When Al on Si's site in 4H-SiC (space group P63mc) (4H polytype, charge 0, spin 1/2, on the hexagonal site of Si, about C1 symmetry, nucleus: C with 3 Si at 1.85 to 1.86 Å and 1 Al at 1.99 Å, 3.23 Å from the atom with the most spin) is calculated with DFT-HSE06 (remark: the cell is far too small for this state; sensitive to the k-mesh), the principal ¹³C hyperfine coupling constant of smallest magnitude is -2.33 MHz, the principal ¹³C hyperfine coupling constant of intermediate magnitude is -2.39 MHz, the ¹³C hyperfine principal value Azz (largest in magnitude) is 23.5 MHz and the core contribution to A_iso(¹³C) is -9.98 MHz.

We ran DFT-HSE06 on Cl on C's site in C (space group Fd-3m) (charge -2, spin 1/2, about Cs symmetry, nucleus: C with 4 C at 1.53 to 1.59 Å, 4.56 Å from the atom with the most spin) and found that its principal ¹³C hyperfine coupling constant of smallest magnitude is 24.6 MHz, its principal ¹³C hyperfine coupling constant of intermediate magnitude is 24.8 MHz, its ¹³C hyperfine principal value Azz (largest in magnitude) is 26.1 MHz and its core contribution to A_iso(¹³C) is 0.44 MHz.